Formula	Space group	System	Method	Remark	Result
hydroxylated monoclinic HfO2(001), with 7.6 bridging OH per nm², after adding 7.6 HF per nm²	-	one impact of a neutral 25 eV Ar atom, incident along the normal, on a line that passes 1.80 Å from H 0.1 Å above the top and 0.96 Å from F 0.9 Å below the top, slab at 0 K, depths below the host's highest atom, negative above it	r2SCAN molecular dynamics	the total energy wasn't well conserved; one trajectory, not a mean	kinetic energy of the projectile (at 1.2 fs) 25.05 eV; kinetic energy of the projectile (at 7.1 fs) 24.94 eV; kinetic energy of the projectile (at 13 fs) 23.98 eV; kinetic energy of the projectile (at 19 fs) 19.26 eV; kinetic energy of the projectile (at 22.8 fs) 13.45 eV; kinetic energy of the projectile (at 27.1 fs) 8.21 eV
amorphous In-Ga-Zn oxide (In:Ga:Zn = 1:3:6)	-	hydroxyl's H at interstitial H (charge -1; with two electrons trapped on metals)	HSE06 on r2SCAN geometries	such values missed their lab check, which had only other elements; a learned potential made the glass; some sites may ionize in a larger cell; some sites include a lasting rearrangement of the glass; most sites are probably less stable than at charge +1	size of the quadrupole coupling C_Q of ²H (mean over the 3 sites where its O is bonded to 1 In and 2 Zn) 0.246 MHz; size of the quadrupole coupling C_Q of ²H (mean over the 4 sites where its O is bonded to 2 Zn) 0.258 MHz; size of the quadrupole coupling C_Q of ²H (mean over the 4 sites where its O is bonded to 3 Zn) 0.262 MHz
β-gallia	-	gallium-site zirconium neighboring gallium-site iron, charge +1, spin 5/2, on the Ga site with 6 O at a mean 2.00 Å and the Ga site with 6 O at a mean 2.00 Å, about C1 symmetry, nucleus: O with 2 Ga at 1.84 to 1.95 Å and 1 Fe at 1.92 Å, 1.92 Å from the atom with the most spin	r2SCAN on HSE06 geometries	-	quadrupole coupling eQVzz/h of ¹⁷O 3.89 MHz; net spin on the atom (in its Voronoi cell) 0.179 electrons
HfZrO4	Pc	N on O's site next to Sc on Hf's site, polar orthorhombic phase, Hf and Zr in alternate (001) planes, charge +3, at a 3-fold site of O, C1 symmetry	HSE06 at r2SCAN's lattice	-	mean distance from N to 2 O neighbours (for the defect's N) 1.340 Å
cobalt monosilicide (CoSi)	No. 198	freestanding (111) thin film (t = 0.76 nm), 12 atomic layers, unlike faces with the top one Co-terminated and cut 0.71 Å above the next Si layer, with 3 H atoms/nm² adsorbed in an ordered layer on the top face	PBEsol on rescaled r2SCAN geometries	functionals differ widely on its moments	largest atomic magnetic moment 0.20 μB; lowest atomic magnetic moment (negative if opposed to the largest) -0.04 μB; net sum of the atomic magnetic moments (per 25-atom cell) 0.55 μB
adsorbate-free Pd (111) facet	-	Mo atom (bonded to 2 O and 2 Cl, and to Pd of the surface) of intact adsorbed MoO2Cl2, coverage 0.95 per nm²	r2SCAN ΔSCF on r2SCAN+rVV10 geometries	its lab check passed, but had no case like this; its calibration, in a metal, may not carry over; at best metastable, as a reacted form is lower; less sure for a transition metal in a compound	core-level Mo 3d5/2 binding energy (from the Fermi level, calibrated to one measured line) 229.87 eV
AB-type thermal ALD of NiSi on the Ni/Si-terminated (111) face of NiSi (A = CpNi(allyl), B = SiH2I2)	-	doses: 10 Pa for 2 s then 100 Pa for 10 s, with 5 s purges	a mean-field microkinetic model on rev-vdW-DF2 (worse than guessing on published processes)	this model missed its lab check; the model has no sink for the precursor's carbon, so any that stays limits growth; some by-products' volatility is assumed; no growth of NiSi, with solid C favoured; that may be false, as this functional puts deposition too far uphill	net Si growth per cycle (100 °C) 0.00 atoms/nm²; net Si growth per cycle (300 °C) 0.055 atoms/nm²
substitutional carbon (C_O) with additional hydrogen near the a-Al2O3/a-InGa3Zn2O8 heterointerface	-	1.8 Å into the amorphous InGa3Zn2O8 from interface 1	HISS	one site in one model; includes a wider rearrangement of the stack; an unsure charge correction; not checked against measurements	binding energy (positive if bound) relative to a free H atom (charge +2 before and after) 1.04 eV
isolated Cl adatom on Mg(0001)	-	-	r2SCAN+rVV10	not checked against measurements	adsorption energy from the free atom (negative if bound) -4.247 eV
hydroxylated α-Al2O3(0001), with 15.3 bridging OH per nm²	-	one impact of a neutral 25 eV Ar atom, incident along the normal, aimed at a point 0.1 Å from the highest Al atom, on a line that passes 1.63 Å from H 0.8 Å above the top and 1.67 Å from H 0.8 Å above the top, slab at 0 K, depths below the host's highest atom, negative above it	r2SCAN molecular dynamics	the total energy wasn't well conserved; one trajectory, not a mean	kinetic energy of the slab (at 67.5 fs) 6.85 eV; kinetic energy of the slab (at 88.5 fs) 9.28 eV; kinetic energy of the slab (at 103.5 fs) 8.91 eV; kinetic energy of the slab (at 117 fs) 8.64 eV; kinetic energy of the slab (at 129 fs) 8.88 eV; kinetic energy of the slab (at 141 fs) 7.58 eV
cubic yttrium(III) oxide	No. 206	interstitial oxygen neighboring yttrium-site hafnium, charge +1, on the Y site with 6 O at 2.25 to 2.33 Å, atom: O with 1 O at 1.49 Å, 1 Hf at 2.13 Å and 2 Y at 2.28 to 2.45 Å, part of the defect	HSE06 ΔSCF on r2SCAN geometries	such values missed their lab check	core-level O 1s binding-energy shift (relative to the perfect crystal) 3.42 eV
a-Al2SiO5	-	reaction Si-O + H2 → Si-H + H-O of one molecule with one Si-O bond, at one 1.61 Å bond picked as typical, with the attacked Si bonded to 4 O, and the leaving O to 2 Si at an angle of 144° to the bond	PBE0-D3(BJ) on r2SCAN+rVV10 geometries	barely checked against measurements; a learned potential made the glass; other bonds change too; probably about 0.2 eV too low, to judge by coupled cluster on molecules; the search is unsure in glasses with a metal	transition-state energy (relative to the free gas and the empty glass) 2.63 eV; activation barrier (from the molecule's lowest state beside the bond) 2.79 eV
diamond-cubic germanium	-	tungsten on a lattice site, neutral, 2 unpaired electrons	HSE06 (partly with r2SCAN force constants) + T-matrix	not checked against measurements; leaves out scattering by the defect's spin or reorientation; from a small supercell, whose images affect the defect strongly	lowest resonant phonon-scattering frequency (sharp or broad, from the scattering phase shifts) 1.9 THz
[Rh(H2O)6]³⁺ + CH2N5⁻ ⇌ [Rh(CH3N5)(OH)(H2O)4]²⁺ + H2O in water	-	ligand, in any protonation state: 5-aminotetrazolate	DLPNO-CCSD(T)/CBS//B3LYP-D4 plus ωB97M-V/SMD solvation with no outer waters	the same calculation in ωB97M-V/SMD missed its lab check; the method's mean absolute error on like measurements is 9.5 log units	log10 of the binding constant at 25 °C 22.3
reaction Cu(P(CH3)3)(acac)* → Cu(P(CH3)3)* + acac* on Al-terminated θ-CuAl2(001) precovered with 8.2 O per nm²	-	1.83 nm² cell, acac: acetylacetonate	harmonic transition-state theory on r2SCAN+rVV10//rev-vdW-DF2	the same calculation in rev-vdW-DF2 missed its lab check on clean surfaces' barriers; the layer has a lower arrangement that the search missed; the saddle has no imaginary mode on a rigid slab; the surface itself rearranges; counts from the reactant's rearranged layer; the search may have missed a lower arrangement of the layer; any barrier to entering the layer is left out; the saddle is mainly another motion than the bond's breaking	log10 of the reaction probability per collision from the gas (300 °C, if the layer doesn't block it) 0.0
added carbon atom in amorphous Ru70Ta30	-	in one cell, at the highest saddle of the easiest endless path, with nearby atoms Ru 1.92, Ru 2.03, Ta 2.07, Ta 2.17 Å away, without zero-point energy	RPBE on rescaled r2SCAN geometries	not checked against measurements; for H in metallic glasses such barriers are mostly above the measured ones; a learned potential made the glass	activation energy of permeation (per atom, from diamond) 1.07 eV; activation energy of diffusion 1.33 eV
the reaction AlH(iPr-amd)* → Al(iPr-amd)* + H* on Al-terminated Ni2Al3(10-11)	-	iPr-amd: N,N'-diisopropylacetamidinate	RPBE//rev-vdW-DF2	this method puts whole depositions too far uphill	reaction energy (each species adsorbed separately) 0.30 eV
a bilayer of ZrSSe (Se-Zr-S from the bottom) on SnSe2 midway between AbC AcB and AbC BaC stacking	-	sites lettered from the bottom, anions in capitals, strained to a common lattice	rev-vdW-DF2	not checked against measurements; sensitive to the choice of valence shells	energy relative to AbC AcB stacking 8.24 meV per unit cell; interlayer spacing between the facing atomic planes 3.142 Å
bare (111)-oriented Rh	-	band of the umbrella of CH3 bonded to two Rh (mixed with the antisymmetric deformation of CH3 bonded to two Rh; one mode per cell) at the reacting site after the step AlMe3 → AlMe2* + Me*, 1.0 nm² cell	r2SCAN+rVV10	not checked against measurements; the product may have lower forms	infrared intensity (per cell, field normal to the surface) 1.0 km/mol
titanium disilicide (TiSi2)	No. 63	C49 structure, axes a < c < b, in tension along [001], other stresses relaxed	DFT (PBEsol)	not checked against measurements; in r2SCAN an instability sets in before the peak	engineering tensile strain at the peak stress 17.5 %
boron nitride (BN)	No. 216	boron-site magnesium neighboring boron-site carbon, charge -2, atom: Mg with 4 N at 1.81 to 1.85 Å, part of the defect	DFT (r2SCAN)	-	Bader charge of Mg (ground state) 1.55 e
the reaction HCOOH* → COOH* + H* on Ru(10-15) precovered with 5.9 C2H5 per nm²	-	1.35 nm² cell	harmonic transition-state theory on r2SCAN+rVV10//rev-vdW-DF2	the same calculation in rev-vdW-DF2 missed its lab check on clean surfaces' barriers; the layer rearranges into a lower form than its reference; the layer rearranges into a higher form than its reference, and a lower one may exist; the layer has a lower arrangement that the search missed; the search may have missed a lower arrangement of the layer	log10 of the backward rate constant in s⁻¹ (300 °C, per site at unit coverages) 0.3
reaction Mo(C6H6)2(g) + 3 SiH2Cl2(g) → MoSi2(s) + 2 C6H6(g) + SiCl2(g) + H2(g) + 4 HCl(g)	-	-	RPBE//rev-vdW-DF2	this method missed its lab check, putting depositions too far uphill	electronic reaction energy 0.96 eV; reaction free energy with each gas at 1 bar (200 °C) -1.66 eV; reaction free energy with each gas at 1 bar (300 °C) -2.18 eV; reaction free energy with each gas at 1 bar (400 °C) -2.69 eV
5-atom iron cluster supported on β-Si3N4(10-10) bearing 4.5 NH2 and 4.5 NH per square nanometre	-	lowest form found, unreacted with the surface	r2SCAN+rVV10	this method missed its lab check	energy per atom relative to the bulk metal 2.10 eV; binding energy per atom against free atoms (positive if bound) 2.78 eV